First-principles data

With GGA-PBE, we obtain for CuGaSi (space group P4/nmm) (remark: without LO-TO splitting) a highest-frequency Γ mode without LO–TO splitting of 297 cm⁻¹.